Simulation summary

BaPrS₆Sn₂ (space group Pmc2₁) was studied in DFT (r2SCAN), where its electron effective mass m* equals 0.32 m₀.

Within r2SCAN+rVV10, CuSc5Te8 (space group F-43m) is found to have an electron effective mass m* of 0.60 m₀.

GeNa (space group C2/c) was studied in DFT (r2SCAN), where its electron effective mass m* equals 0.27 m₀.

CsLaMgTe3 (space group Cmcm) was studied in r2SCAN+rVV10, where its electron effective mass m* equals 0.67 m₀.

Within r2SCAN+rVV10, RbBaBr3 (space group Pnma) is found to have an electron effective mass m* of 0.67 m₀.

La2AuInTe5 (space group Cmc21) was studied in r2SCAN+rVV10, where its electron effective mass m* equals 0.29 m₀.

layered perovskite F₄K₂Ni was studied in r2SCAN+U, where its electron effective mass m* equals 4.90 m₀.

AsCa₃P (space group C2/c) was studied in r2SCAN+rVV10, where its electron effective mass m* equals 0.39 m₀.

Within r2SCAN+U+rVV10, Ba₂Br₆Mn (space group P2₁/c) is found to have an electron effective mass m* of 2.60 m₀.

Within r2SCAN+U, AgCl₆IrMn (space group P3̄1c) is found to have an electron effective mass m* of 2.30 m₀.

Within r2SCAN+rVV10, F₆NS₂Sb (space group C2/m) is found to have an electron effective mass m* of 3.30 m₀.

Cs₃Pr₂ScSe₆ (space group C2/m) was studied in r2SCAN+rVV10, where its electron effective mass m* equals 0.55 m₀.

Cd₂Rb₂STe₂ (space group C2/m) was studied in r2SCAN+rVV10, where its electron effective mass m* equals 0.28 m₀.

I₅K₄Rb (space group I4/mmm) was studied in r2SCAN+rVV10, where its electron effective mass m* equals 0.34 m₀.

BaCa2As2 (space group P-3m1) was studied in r2SCAN+rVV10, where its electron effective mass m* equals 0.60 m₀.

Within r2SCAN+rVV10, PdS₄Sb₂ (space group P2₁/c) is found to have an electron effective mass m* of 0.81 m₀.

Within DFT (r2SCAN), LaNa₄Sc₃Se₈ (space group R3̄m) is found to have an electron effective mass m* of 0.87 m₀.

Ca₂F₂O₂ (space group C2/m) was studied in DFT (r2SCAN), where its electron effective mass m* equals 1.00 m₀.

Within r2SCAN+rVV10, Na2CdTeS (space group P3m1) is found to have an electron effective mass m* of 0.17 m₀.

Within r2SCAN+U, LiNiO₄Pt (space group Imma) is found to have an electron effective mass m* of 1.60 m₀.

Within r2SCAN+U+rVV10, AgCl₅CoK (space group C2/c) is found to have an electron effective mass m* of 1.60 m₀.

C₁₇H₁₅BrO₄ (space group P1̄) was studied in r2SCAN+rVV10, where its electron effective mass m* equals 14.00 m₀.

O₈Sr₂Te₃ (space group C2/c) was studied in DFT (r2SCAN), where its electron effective mass m* equals 1.60 m₀.

Cs₂F₄Zn (space group I4/mmm) was studied in DFT (r2SCAN), where its electron effective mass m* equals 0.47 m₀.

C₃₀H₃₇NO₆ (space group P1) was studied in r2SCAN+rVV10, where its electron effective mass m* equals 19.00 m₀.

Within DFT (r2SCAN), KO₄Pt₂Rb (space group Amm2) is found to have an electron effective mass m* of 9.10 m₀.

Within r2SCAN+rVV10, Cs₂Se₃Ti (space group C2/m) is found to have an electron effective mass m* of 5.00 m₀.

F₂Fe₂O₈PbV₂ (space group C2/m) was studied in r2SCAN+U, where its electron effective mass m* equals 9.20 m₀.

Within r2SCAN+rVV10, H₅NO₆PV (space group Pca2₁) is found to have an electron effective mass m* of 5.70 m₀.

Within DFT (r2SCAN), GaO₆ScTe (space group P3̄1c) is found to have an electron effective mass m* of 1.30 m₀.

F₇SiY (space group P2₁) was studied in DFT (r2SCAN), where its electron effective mass m* equals 7.30 m₀.

Within DFT (r2SCAN), Ba₂H₄Ni (space group C2/c) is found to have an electron effective mass m* of 1.20 m₀.